Within r2SCAN, CaGaO2Br in C2/m is found to have a splitting of the top two valence bands of 0.25 eV.

Within r2SCAN+rVV10, Sr2BiInSe5 in Cmc2_1 is found to have a splitting of the top two valence bands of 0.37 eV.

Within r2SCAN+rVV10, KAsP2S6 in P21 is found to have a splitting of the top two valence bands of 0.00 eV.

Within r2SCAN, Al2Sn(BO3)2F2 in I4_1/amd is found to have a splitting of the top two valence bands of 0.00 eV.

PbAsO2Cl in P2_12_12_1 was studied in r2SCAN, where its splitting of the top two valence bands equals 0.00 eV.

Within r2SCAN+rVV10, RbSrGeCl5 in C2/c is found to have a splitting of the top two valence bands of 0.00 eV.

Within r2SCAN, K3Y2BiO6 in C2/m is found to have a splitting of the top two valence bands of 0.98 eV.

C21H16O2S in P1 was studied in r2SCAN+rVV10, where its splitting of the top two valence bands equals 0.02 eV.

Within r2SCAN+rVV10, NbCl5 in P21/c is found to have a splitting of the top two valence bands of 0.00 eV.

coronene (C24H12) was studied in r2SCAN+rVV10, where its splitting of the top two valence bands equals 0.00 eV.

Within r2SCAN, CsRhS2 in R-3m is found to have a splitting of the top two valence bands of 0.45 eV.

Within r2SCAN+U, CaNiF6 in R-3 is found to have a splitting of the top two valence bands of 0.01 eV.

Within r2SCAN+rVV10, In2ZrBr2Cl4 in C2/m is found to have a splitting of the top two valence bands of 0.31 eV.

Cs2TiO2S in Cmcm was studied in r2SCAN, where its splitting of the top two valence bands equals 0.34 eV.

Cs2HgBr4 in Pnma was studied in r2SCAN+rVV10, where its splitting of the top two valence bands equals 0.00 eV.

Within r2SCAN, perovskite YGaO3 in Pnma is found to have a splitting of the top two valence bands of 0.00 eV.

TiO(SO4) in Pnma was studied in r2SCAN, where its splitting of the top two valence bands equals 0.00 eV.

Within r2SCAN+rVV10, CsBSe3 in Cc is found to have a splitting of the top two valence bands of 0.08 eV.

Within r2SCAN+rVV10, SrIn2Se2S2 in Cccm is found to have a splitting of the top two valence bands of 0.00 eV.

LiSn2IBr4 in C2/m was studied in r2SCAN+rVV10, where its splitting of the top two valence bands equals 0.24 eV.

Within r2SCAN, Tl2Cr2O7 in P-1 is found to have a splitting of the top two valence bands of 0.08 eV.

Within r2SCAN, CaBeNbN3 in P2_1/m is found to have a splitting of the top two valence bands of 0.03 eV.

K3La3SnS8 in R-3m was studied in r2SCAN+rVV10, where its splitting of the top two valence bands equals 0.00 eV.

Within r2SCAN+rVV10, CH2N4 in P1 is found to have a splitting of the top two valence bands of 0.07 eV.

Within r2SCAN, NaInAs2O7 in C2/c is found to have a splitting of the top two valence bands of 0.00 eV.

Within r2SCAN+rVV10, SrNdCuSe3 in Cmcm is found to have a splitting of the top two valence bands of 0.00 eV.

Within r2SCAN+rVV10, Ag2BeBr4 in I-42m is found to have a splitting of the top two valence bands of 0.00 eV.

Within r2SCAN+rVV10, K2TiTeS2 in Cmcm is found to have a splitting of the top two valence bands of 0.30 eV.

Within r2SCAN+rVV10, UO2(O2)·4H2O in C2/c is found to have a splitting of the top two valence bands of 0.00 eV.

Within r2SCAN, DyTm5N6 in C2/m is found to have a splitting of the top two valence bands of 0.00 eV.

Within r2SCAN, NaDySeS in R3m is found to have a splitting of the top two valence bands of 0.00 eV.

Zr3Ni3Sb4 in I-43d was studied in r2SCAN, where its splitting of the top two valence bands equals 0.00 eV.